First-principles data

r2SCAN molecular dynamics predicts that one impact of a neutral 35 eV Ar atom on initially clean buckled-dimer Si(100)-p(2×2) with 13.5 F atoms added per nm² (θ = 0° from the surface normal, impact parameter b = 0.72 Å (F, height 1.0 Å) and 1.81 Å (Si, depth 0.2 Å), T_slab = 0 K, depth = 0 at the topmost host atom, negative above) (remark: one trajectory, not a mean) has an instantaneous projectile kinetic energy (t = 32.2 fs) of 11.15 eV, an instantaneous projectile kinetic energy (t = 42.5 fs) of 5.95 eV, an instantaneous projectile kinetic energy (t = 77.8 fs) of 2.19 eV, an instantaneous projectile kinetic energy (t = 129.4 fs) of 0.62 eV, an instantaneous projectile kinetic energy (t = 198.4 fs) of 0.85 eV and an instantaneous projectile kinetic energy (t = 258.4 fs) of 1.01 eV.
r2SCAN molecular dynamics gives one impact of a neutral 5 eV F atom on isolated h-BN monolayer (at normal incidence, trajectory 0.71 Å from an outermost B and 0.73 Å from an outermost N, 0 K substrate, depths referenced to the uppermost host atom, positive downward, negative above it) (remark: one trajectory, not a mean) an instantaneous projectile kinetic energy (t = 115 fs) of 0.17 eV, an instantaneous projectile kinetic energy (t = 156.8 fs) of 0.23 eV and an instantaneous projectile kinetic energy (t = 198.7 fs) of 0.23 eV.
r2SCAN molecular dynamics gives one impact of a neutral 50 eV Ar atom on hydroxylated monoclinic HfO2(-111), with 2.3 terminal OH, 2.3 bridging OH and 2.3 H2O per nm² (incident along the surface normal, on a trajectory passing 1.16 Å from the H atom 0.2 Å above the top and 1.18 Å from the O atom 0.3 Å below the top, substrate at 0 K, at the moment of maximum force on the projectile) (remark: the total energy wasn't well conserved; one trajectory, not a mean) a kinetic energy of the projectile of 4.71 eV.
r2SCAN molecular dynamics gives one impact of a neutral 5 eV Cl atom on reconstructed β-Si₃N₄(0001) surface, free of adsorbates (target at 0 K, bombarded at normal incidence, line of incidence 1.78 Å from N (0.8 Å below the surface) and 0.46 Å from Si (1.9 Å below), depth zero at the highest host atom, negative on the vacuum side) (remark: the total energy wasn't well conserved; one trajectory, not a mean) an instantaneous projectile kinetic energy (t = 80.2 fs) of 2.38 eV, an instantaneous projectile kinetic energy (t = 97.5 fs) of 2.38 eV, an instantaneous projectile kinetic energy (t = 115 fs) of 2.09 eV, an instantaneous projectile kinetic energy (t = 136.6 fs) of 1.57 eV, an instantaneous projectile kinetic energy (t = 189.9 fs) of 0.49 eV and an instantaneous projectile kinetic energy (t = 232 fs) of 0.19 eV.
r2SCAN molecular dynamics gives one impact of a neutral 15 eV Ar atom on clean MgO(100) surface (θ = 0°, impact point 0.1 Å from the topmost atom, O, trajectory 0.09 Å from top-level O and 0.10 Å from Mg lying 2.1 Å beneath the top, T = 0 K, depth measured downward from the host's top atom, negative above it) (remark: the total energy wasn't well conserved; one trajectory, not a mean) an instantaneous projectile kinetic energy (t = 1.3 fs) of 15.03 eV, an instantaneous projectile kinetic energy (t = 8.9 fs) of 14.94 eV, an instantaneous projectile kinetic energy (t = 16.7 fs) of 13.86 eV, an instantaneous projectile kinetic energy (t = 25.2 fs) of 8.11 eV, an instantaneous projectile kinetic energy (t = 27.3 fs) of 6.26 eV and an instantaneous projectile kinetic energy (t = 52.2 fs) of 0.57 eV.